First-principles data

Compound; System; Method; Remark; Isotropic ²⁹Si hyperfine coupling a [MHz]; Axial ²⁹Si hyperfine coupling b (A∥ = a + 2b) [MHz]
diamond cubic elemental silicon; interstitial nitrogen atom adjacent to sulfur on a lattice site, charge 0, spin 1/2, about Cs symmetry, nucleus: Si with 4 Si at 2.36 to 2.37 Å, 5.91 Å from the atom with the most spin, mean of 2 alike; DD-PBE0 on HSE06 geometries; "the cell is far too small for this state; the isotropic part lacks core polarization"; -20.2; -0.58